First-principles data

## baddeleyite (zirconium(IV) oxide), Ba replacing Zr (Ba_Zr), charge -1, spin 1/2, about C1 symmetry, nucleus: O with 3 Zr at 2.06 to 2.14 Å, 2.7 Å from the atom with the most spin
DD-PBE0 on HSE06 geometries results
remark: this charge is never the stable one
isotropic part of the ¹⁷O hyperfine tensor: -4.78 MHz
anisotropic ¹⁷O hyperfine coupling constant b (A∥ = a + 2b): -3.76 MHz
¹⁷O quadrupolar coupling constant C_Q: -0.58 MHz
integrated spin magnetization in the atom's Voronoi volume: 0.021 electrons

## β-Ga2O3 (space group C2/m), Fe on Ga's site next to interstitial Li, charge +1, spin 5/2, on the Ga site with 6 O at a mean 2.00 Å, about C1 symmetry, nucleus: O with 2 Ga at 1.83 to 1.96 Å and 1 Fe at 1.94 Å, 1.94 Å from the atom with the most spin
DD-PBE0 on HSE06 geometries results
isotropic part of the ¹⁷O hyperfine tensor: -13.7 MHz
anisotropic ¹⁷O hyperfine coupling constant b (A∥ = a + 2b): -2.60 MHz
¹⁷O quadrupolar coupling constant C_Q: 4.41 MHz
integrated spin magnetization in the atom's Voronoi volume: 0.144 electrons

## HfO2 (space group Pca21), Sc on Hf's site next to Zr on Hf's site, charge 0, spin 1/2, about C1 symmetry, nucleus: O with 1 Zr at 2.02 Å, 1 Hf at 2.10 Å and 1 Sc at 2.16 Å, 2.69 Å from the atom with the most spin
PBEsol on HSE06 geometries results
remark: the electron may be partly the host's own
isotropic part of the ¹⁷O hyperfine tensor: -3.71 MHz
anisotropic ¹⁷O hyperfine coupling constant b (A∥ = a + 2b): -11.6 MHz
¹⁷O quadrupolar coupling constant C_Q: -0.50 MHz
integrated spin magnetization in the atom's Voronoi volume: 0.074 electrons

## α-Al2O3 (space group R-3c), La on Al's site next to interstitial O, charge +2, spin 1, about C1 symmetry, nucleus: O with 4 Al at 1.86 to 2.02 Å, 4.81 Å from the atom with the most spin
HSE results
isotropic part of the ¹⁷O hyperfine tensor: -10.1 MHz
anisotropic ¹⁷O hyperfine coupling constant b (A∥ = a + 2b): -8.28 MHz
¹⁷O quadrupolar coupling constant C_Q: 1.76 MHz
quadrupole asymmetry parameter: 0.55
integrated spin magnetization in the atom's Voronoi volume: 0.093 electrons
s-projected spin magnetization within the atom's PAW sphere: 0.003 electrons

## HfSiO4 (space group I41/amd), F on O's site next to P on Si's site, charge -1, spin 1/2, about C1 symmetry, nucleus: O with 1 P at 1.78 Å and 2 Hf at 2.04 to 2.08 Å, 1.78 Å from the atom with the most spin
DD-PBE0 on HSE06 geometries results
remark: this charge is never the stable one
isotropic part of the ¹⁷O hyperfine tensor: -124 MHz
anisotropic ¹⁷O hyperfine coupling constant b (A∥ = a + 2b): -20.0 MHz
integrated spin magnetization in the atom's Voronoi volume: 0.132 electrons

## magnesium monoxide (MgO), Hg replacing Mg (Hg_Mg), charge +1, spin 1/2, about D4h symmetry, nucleus: O with 5 Mg at 2.09 to 2.17 Å and 1 Hg at 2.17 Å, 2.17 Å from the atom with the most spin, mean of 4 alike
PBEsol on HSE06 geometries results
isotropic part of the ¹⁷O hyperfine tensor: -27.3 MHz
anisotropic ¹⁷O hyperfine coupling constant b (A∥ = a + 2b): -26.5 MHz
¹⁷O quadrupolar coupling constant C_Q: -5.31 MHz
integrated spin magnetization in the atom's Voronoi volume: 0.163 electrons

## rutile germanium(IV) oxide, N–N complex (N_O–N_O), charge -1, spin 1/2, about C1 symmetry, nucleus: O with 3 Ge at 1.85 to 1.91 Å, 2.71 Å from the atom with the most spin
HSE results
isotropic part of the ¹⁷O hyperfine tensor: -3.28 MHz
anisotropic ¹⁷O hyperfine coupling constant b (A∥ = a + 2b): -2.53 MHz
¹⁷O quadrupolar coupling constant C_Q: 7.55 MHz
quadrupole asymmetry parameter: 0.18
integrated spin magnetization in the atom's Voronoi volume: 0.012 electrons
spin-up minus spin-down p occupation in the atom's PAW sphere: 0.010 electrons

## ordered Hf0.5Zr0.5O2 (space group #7), F–Si complex (F_O–Si_Hf), polar orthorhombic phase, Hf and Zr in alternate (001) planes, charge 0, spin 1/2, on the O site with 2 Hf and 1 Zr at a mean 2.11 Å, about C1 symmetry, nucleus: O with 1 Hf at 2.09 Å and 2 Zr at 2.09 to 2.17 Å, 2.53 Å from the atom with the most spin
DD-PBE0 on HSE06 geometries results
remark: this charge is never the stable one
isotropic part of the ¹⁷O hyperfine tensor: -33.0 MHz
anisotropic ¹⁷O hyperfine coupling constant b (A∥ = a + 2b): -4.39 MHz
¹⁷O quadrupolar coupling constant C_Q: 1.39 MHz
integrated spin magnetization in the atom's Voronoi volume: 0.043 electrons

## rutile (titanium(IV) oxide), Rh replacing Ti (Rh_Ti), charge 0, spin 1/2, about C2h symmetry, nucleus: O with 1 Rh at 1.95 Å and 2 Ti at 1.98 to 1.99 Å, 1.95 Å from the atom with the most spin, mean of 2 alike
DD-PBE0 on HSE06 geometries results
isotropic part of the ¹⁷O hyperfine tensor: -4.74 MHz
anisotropic ¹⁷O hyperfine coupling constant b (A∥ = a + 2b): -16.6 MHz
¹⁷O quadrupolar coupling constant C_Q: -4.28 MHz
integrated spin magnetization in the atom's Voronoi volume: 0.100 electrons

## A-lanthanum sesquioxide, F–Si complex (F_O–Si_La), charge +1, spin 1/2, on the O site with 6 La at a mean 2.73 Å, about C1 symmetry, nucleus: O with 4 La at 2.32 to 2.43 Å, 4.57 Å from the atom with the most spin
DD-PBE0 on HSE06 geometries results
remark: this charge is never the stable one; the cell is far too small for this state
isotropic part of the ¹⁷O hyperfine tensor: -2.47 MHz
anisotropic ¹⁷O hyperfine coupling constant b (A∥ = a + 2b): -4.28 MHz
¹⁷O quadrupolar coupling constant C_Q: 0.98 MHz
integrated spin magnetization in the atom's Voronoi volume: 0.080 electrons